Pt-Al compound PtAl2 in Fm-3m, Ta diffusion by exchange with a vacancy, on Al's site, paired with a vacancy of Al by r²SCAN -> Bader charge of Ta (in the lowest state) 1.52 e, magnetic moment of Ta (in the lowest state) 0 μB, relaxation volume (in the lowest state) -1.3 Å³, shortest Ta-Pt distance (in the lowest state) 2.53 Å, shortest Ta-Al distance (in the lowest state) 2.98 Å
hydroxylated (-111) surface of monoclinic HfO2 with 2.3 terminal and 2.3 bridging OH groups per nm², Ta atom (in C8H24N4Ta; bonded to 4 N, and to 2 O of the surface) of the adsorbed product of the step O-H* + Ta(NMe2)5 → O-Ta(NMe2)4* + HNMe2, coverage 0.76 per nm² by r2SCAN on r2SCAN+rVV10 geometries (remark: the product may have lower forms) -> Bader charge of Ta (ground state) 2.71 e, Bader charge of Ta (with the core hole, counting its charge) 2.45 e, adsorbate's gain of Bader electrons with the core hole (which overstates the charge transfer) 0.33
Ta(110) (clean surface), surface Ta atom (bonded to 10 Ta, and to As of the adsorbate; 0.1 Å above the adsorbate-free surface's top heavy atom) beside reacted AsH3 (split into As (on Ta) and 3 × H (on Ta)), coverage 0.81 per nm² by r2SCAN on r2SCAN+rVV10 geometries (remark: other products may be lower) -> Bader charge of Ta (ground state) 0.14 e, Bader charge of Ta (with the core hole, counting its charge) -0.57 e
TaN(100) (cubic, clean, distorted), surface Ta atom (bonded to 5 N, and to Pt of the adsorbate; 0.5 Å below the adsorbate-free surface's top heavy atom) beside intact adsorbed Pt(MeCp)Me3, coverage 0.65 per nm² by r2SCAN on r2SCAN+rVV10 geometries (remark: the thin slab distorts; the surface is metastable, as it has a lower form; partly dissociated, with a bond stretched by over 18%) -> Bader charge of Ta (ground state) 1.97 e, Bader charge of Ta (with the core hole, counting its charge) 1.46 e
added Ta atom in a-SiN:H (H content 20 at.%), charge 0, mean over cells by r²SCAN (remark: the glass is a bond-switching model; the guest binds to a flaw of the glass in some cells) -> Bader charge of Ta (at the start of migration) 2.09 e, net spin moment (at the start of migration) 1 μB, distance from Ta to its nearest atom (at the start of migration) 1.80 Å, strain energy of the glass (at the start of migration) 9.43 eV
added Ta atom in a-Si3N4, charge +2, mean over cells' lowest sites by r²SCAN (remark: a learned potential made the glass; the guest binds to a flaw of the glass in some cells) -> Bader charge of Ta 2.00 e, net spin moment 1 μB
clean β-Si3N4(0001) surface, Ta atom (bonded to 5 Cl, and to N of the surface) of intact adsorbed TaCl5, coverage 0.67 per nm² by r2SCAN on r2SCAN+rVV10 geometries (remark: the surface is metastable, as it has a lower form; partly dissociated, with a bond stretched by over 18%; less sure, as electrons probably drifted into a level that the hole pulls down) -> Bader charge of Ta (with the core hole, counting its charge) 2.08 e, adsorbate's gain of Bader electrons with the core hole (which overstates the charge transfer) 0.86
V2N (vanadium nitride) in P-31m, added Ta atom, having taken the site of one V, which it pushed off by r²SCAN -> Bader charge of Ta 0.93 e, magnetic moment of Ta 0 μB, relaxation volume 17.7 Å³, shortest Ta-N distance 2.07 Å
Rh in Fm-3m, cleavage through a sheet of Ta on Rh sites in the (111) plane, 4.0 Ta per nm² or 1 per 4 primitive cells of the plane, neutral cell, cut between atomic planes 2.19 Å apart, with Ta in the crystal before cleaving by r²SCAN (remark: r2SCAN probably overstates the clean faces' magnetism) -> Bader charge of Ta 1.59 e, shortest Ta-Rh distance 2.687 Å, expansion normal to the sheet 0.09 Å
amorphous HfO2 between TaN(001) electrodes with 4.8 more O per nm², Ta atom (bonded to 5 N at 2.17 to 2.27 Å and 1 Ta at 2.85 Å; 2.1 Å from the defect's centre; 4.5 Å into the electrode from the electrode's other outer plane) at an N vacancy (4.4 Å into the electrode from the electrode's outer plane) in a stack by r²SCAN (remark: one small model of the interface; the stack has a lower, rebuilt form) -> Bader charge of Ta (ground state) 1.49 e